- Ce-doped orthorhombic Pbcn HfO2 with 12.5% of cation sites doped, Hf28Ce4O64 SQS supercell, one configuration, matched to the polar phase's (111) plane at +2% biaxial strain, own lowest-energy orientation: DFT-r2SCAN (remark: not checked against measurements) shortest edge of the pseudocubic cell 5.069 Å, middle edge of the pseudocubic cell 5.256 Å, longest edge of the pseudocubic cell 5.564 Å
- polar orthorhombic ZrO2 (space group Pca2_1) with 6.25% of the cations replaced by Al and 6.25% by Ta, Zr28Al2Ta2O64 SQS supercell, one configuration, matched to the polar phase's (001) plane at 0% biaxial strain, own lowest-energy orientation: DFT-PBEsol (remark: not checked against measurements) shortest edge of the pseudocubic cell 5.012 Å, middle edge of the pseudocubic cell 5.046 Å, longest edge of the pseudocubic cell 5.257 Å
- Sc-doped m-HfO2 (P21/c), 12.5 cat% Sc, with 3.12% compensating O vacancies, Hf28Sc4O62 SQS supercell, one configuration, matched to the polar phase's (001) plane at 0% biaxial strain, own lowest-energy orientation: DFT-r2SCAN (remark: not checked against measurements) shortest edge of the pseudocubic cell 5.041 Å, middle edge of the pseudocubic cell 5.220 Å, longest edge of the pseudocubic cell 5.286 Å
- scandium-doped ZrO2 in the polar Pca2_1 phase, Sc on 12.5% of cation sites with compensating V_O on 3.12% of O sites, Zr28Sc4O62 SQS supercell, one configuration, matched to the polar phase's (111) plane at 0% biaxial strain, own lowest-energy orientation: DFT-r2SCAN (remark: not checked against measurements; the best-oriented polar phase is strongly distorted) shortest edge of the pseudocubic cell 5.075 Å, middle edge of the pseudocubic cell 5.120 Å, longest edge of the pseudocubic cell 5.249 Å
- Y-doped m-ZrO2 (P21/c), 12.5 cat% Y, with 3.12% compensating O vacancies, Zr28Y4O62 SQS supercell, one configuration, matched to the polar phase's (001) plane at 0% biaxial strain, own lowest-energy orientation: r²SCAN+rVV10 (remark: not checked against measurements) shortest edge of the pseudocubic cell 5.101 Å, middle edge of the pseudocubic cell 5.283 Å, longest edge of the pseudocubic cell 5.322 Å
- monoclinic (P21/c) Hf0.5Zr0.5O2 where Sc occupies 3.12% of the cation sites and F occupies 1.56% of the anion sites, fully relaxed, single Zr16Hf15ScO63F SQS: DFT-HSE06 (remark: not checked against measurements) shortest edge of the pseudocubic cell 5.141 Å, middle edge of the pseudocubic cell 5.183 Å, longest edge of the pseudocubic cell 5.313 Å
- tetragonal (P42/nmc) HfO2 with K on 6.25% of the cation sites and compensating vacancies on 4.69% of the O sites, stress-free, one quasi-random Hf30K2O61 cell: DFT-PBEsol (remark: not checked against measurements; the tetragonal cell is distorted, and is tetragonal only on average) shortest edge of the pseudocubic cell 5.093 Å, middle edge of the pseudocubic cell 5.098 Å, longest edge of the pseudocubic cell 5.138 Å
- polar orthorhombic (Pca21) ZrO2 with In on 6.25% of the cation sites and compensating vacancies on 1.56% of the O sites, clamped to the polar phase's (111) plane at +2% biaxial strain, in its own lowest orientation, one quasi-random Zr30In2O63 cell: DFT-r2SCAN (remark: not checked against measurements) shortest edge of the pseudocubic cell 5.121 Å, middle edge of the pseudocubic cell 5.136 Å, longest edge of the pseudocubic cell 5.339 Å
- polar orthorhombic (Pca21) HfO2 with Sn on 6.25% of the cation sites, clamped to the polar phase's (001) plane at +2% biaxial strain, in its own lowest orientation, one quasi-random Hf30Sn2O64 cell: r²SCAN+rVV10 (remark: not checked against measurements) shortest edge of the pseudocubic cell 4.964 Å, middle edge of the pseudocubic cell 5.116 Å, longest edge of the pseudocubic cell 5.340 Å
- non-polar orthorhombic HfO2 (space group Pbcn) co-doped with 3.12 cat.% Mg and 3.12 cat.% W, fully relaxed, single Hf30MgWO64 SQS: DFT-PBEsol (remark: not checked against measurements) shortest edge of the pseudocubic cell 4.892 Å, middle edge of the pseudocubic cell 5.194 Å, longest edge of the pseudocubic cell 5.714 Å
- antipolar Pbca-Hf0.5Zr0.5O2 with 6.25% of the host cations replaced by yttrium and 6.25% by tantalum, Hf14Zr14Y2Ta2O64 SQS supercell, one configuration, matched to the polar phase's (001) plane at +2% biaxial strain, own lowest-energy orientation: DFT (LDA) (remark: not checked against measurements) shortest edge of the pseudocubic cell 4.896 Å, middle edge of the pseudocubic cell 5.107 Å, longest edge of the pseudocubic cell 5.306 Å
- antipolar orthorhombic (Pbca) ZrO2 with Si on 3.12% of the cation sites and Ti on 3.12% of the cation sites, stress-free, one quasi-random Zr30SiTiO64 cell: DFT (LDA) (remark: not checked against measurements) shortest edge of the pseudocubic cell 4.966 Å, middle edge of the pseudocubic cell 5.019 Å, longest edge of the pseudocubic cell 5.183 Å
- polar orthorhombic (Pca21) HfO2 with Sr on 6.25% of the cation sites and compensating vacancies on 3.12% of the O sites, clamped to the polar phase's (111) plane at 0% biaxial strain, in its own lowest orientation, one quasi-random Hf30Sr2O62 cell: DFT-r2SCAN (remark: not checked against measurements) shortest edge of the pseudocubic cell 5.036 Å, middle edge of the pseudocubic cell 5.112 Å, longest edge of the pseudocubic cell 5.272 Å
- antipolar orthorhombic (Pbca) HfO2 doped with 12.5 cat.% Y, charge-compensated by oxygen vacancies on 3.12% of the O sites, Hf28Y4O62 SQS supercell, one configuration, matched to the polar phase's (001) plane at -2% biaxial strain, own lowest-energy orientation: DFT-PBEsol (remark: not checked against measurements) shortest edge of the pseudocubic cell 4.954 Å, middle edge of the pseudocubic cell 5.134 Å, longest edge of the pseudocubic cell 5.266 Å
- titanium-doped HfO2, antipolar orthorhombic phase (Pbca), dopant concentration 6.25% of cation sites, Hf30Ti2O64 SQS supercell, one configuration, matched to the polar phase's (001) plane at 0% biaxial strain, own lowest-energy orientation: r²SCAN+rVV10 (remark: not checked against measurements) shortest edge of the pseudocubic cell 4.977 Å, middle edge of the pseudocubic cell 4.999 Å, longest edge of the pseudocubic cell 5.222 Å
- antipolar orthorhombic (Pbca) Hf0.5Zr0.5O2 doped with 12.5 cat.% Ga, charge-compensated by oxygen vacancies on 3.12% of the O sites, Hf14Zr14Ga4O62 SQS supercell, one configuration, matched to the polar phase's (111) plane at -2% biaxial strain, own lowest-energy orientation: DFT (LDA) (remark: not checked against measurements) shortest edge of the pseudocubic cell 4.930 Å, middle edge of the pseudocubic cell 4.972 Å, longest edge of the pseudocubic cell 5.138 Å
- antipolar orthorhombic (Pbca) HfO2 doped with 6.25 cat.% Gd, charge-compensated by oxygen vacancies on 1.56% of the O sites, Hf30Gd2O63 SQS supercell, one configuration, matched to the polar phase's (001) plane at +1% biaxial strain, own lowest-energy orientation: DFT (LDA) (remark: not checked against measurements) shortest edge of the pseudocubic cell 4.950 Å, middle edge of the pseudocubic cell 5.046 Å, longest edge of the pseudocubic cell 5.251 Å
- t-phase ZrO2 (space group P42/nmc) with 6.25 cation% Y and 3.12 cation% Mo, fully relaxed, single Zr29Y2MoO64 SQS: DFT-HSE06 (remark: not checked against measurements) shortest edge of the pseudocubic cell 5.092 Å, middle edge of the pseudocubic cell 5.107 Å, longest edge of the pseudocubic cell 5.199 Å
- polar orthorhombic HfO2 (space group Pca2_1) with 6.25% of the cations replaced by Y and 6.25% by Ta, Hf28Y2Ta2O64 SQS supercell, one configuration, matched to the polar phase's (001) plane at 0% biaxial strain, own lowest-energy orientation: DFT-r2SCAN (remark: not checked against measurements) shortest edge of the pseudocubic cell 5.042 Å, middle edge of the pseudocubic cell 5.071 Å, longest edge of the pseudocubic cell 5.255 Å
- non-polar orthorhombic (Pbcn) HfO2 with La on 6.25% of the cation sites and compensating vacancies on 1.56% of the O sites, with the dopants filling adjacent cation planes in turn, normal to the polar phase's b axis, supercell of Hf30La2O63, σij = 0 for all components: r²SCAN+rVV10 (remark: not checked against measurements) shortest edge of the pseudocubic cell 4.970 Å, middle edge of the pseudocubic cell 5.205 Å, longest edge of the pseudocubic cell 5.625 Å
- monoclinic ZrO2, space group P21/c, with Sn substituted on 6.25% of the cation sublattice, Zr30Sn2O64 SQS supercell, one configuration, matched to the polar phase's (001) plane at -2% biaxial strain, own lowest-energy orientation: r²SCAN+rVV10 (remark: not checked against measurements) shortest edge of the pseudocubic cell 4.956 Å, middle edge of the pseudocubic cell 5.170 Å, longest edge of the pseudocubic cell 5.362 Å
- antipolar orthorhombic (Pbca) Hf0.5Zr0.5O2 with Ba on 6.25% of the cation sites and compensating vacancies on 3.12% of the O sites, clamped to the polar phase's (111) plane at +2% biaxial strain, in its own lowest orientation, one quasi-random Hf15Zr15Ba2O62 cell: DFT-r2SCAN (remark: not checked against measurements) shortest edge of the pseudocubic cell 5.072 Å, middle edge of the pseudocubic cell 5.188 Å, longest edge of the pseudocubic cell 5.347 Å
- monoclinic (P21/c) HfO2 with Be on 3.12% of the cation sites and compensating vacancies on 1.56% of the O sites, clamped to the polar phase's (111) plane at -2% biaxial strain, in its own lowest orientation, one quasi-random Hf31BeO63 cell: r²SCAN+rVV10 (remark: not checked against measurements; the monoclinic phase is strongly distorted) shortest edge of the pseudocubic cell 5.042 Å, middle edge of the pseudocubic cell 5.122 Å, longest edge of the pseudocubic cell 5.301 Å
- Y,Gd-codoped t-ZrO2 (P42/nmc) with 3.12% Y and 3.12% Gd on the cation sublattice and 1.56% of O sites vacant for charge compensation, fully relaxed, single Zr30YGdO63 SQS: DFT-HSE06 (remark: not checked against measurements) shortest edge of the pseudocubic cell 5.094 Å, middle edge of the pseudocubic cell 5.100 Å, longest edge of the pseudocubic cell 5.184 Å